Simulation summary

Ir2CuAl4 (R-3m), +1.5% biaxial strain in the (0001) plane | PET-OMAD-S (machine-learned potential) | E_strain: 6.184 meV/atom | mean in-plane stress σ∥ (positive = tensile): 4.463 GPa
BeCd₄Se₃Te₂ (Imm2, orthorhombic) | SevenNet-l3i5 (machine-learned potential) | bulk modulus B: 43 GPa
Cs2SnCl4I2 (I4/mmm) | evGW0@r2SCAN | calculated smallest valence-to-conduction band gap at the same k-point: 3.885 eV | median photon energy hν for optical transitions: 10.78 eV
Ti3Sn (Pm-3m), +2.4% biaxial strain in the (110) plane | WC | mean density of states in a window of roughly ±0.2 eV centred on EF: 1.547 states/eV per atom | average vF: 1.754 10⁵ m/s
Ti₂MoAl (P4/mmm, tetragonal) | MACE-MPA-0 (machine-learned potential) | volume: 16.3 Å3/atom
PbFI, freestanding sheet, +2% uniaxial strain in its plane, at right angles to a shortest lattice vector, other dimensions held | GGA-PBEsol (remark: without LO-TO splitting) | highest-frequency Γ mode without LO–TO splitting: 325 1/cm
Cr2Pt2AgAu3 (Fmmm) | LDA (remark: doubtful: it includes the strain energy of another functional's geometry) | E_f: 0.13 eV per atom
Hf₃FeIr₂ (P4/mmm, tetragonal), +2.4% biaxial strain in the (001) plane, other dimensions held | GGA-PBEsol (remark: doubtful) | net magnetization: 0.11 μ_B/atom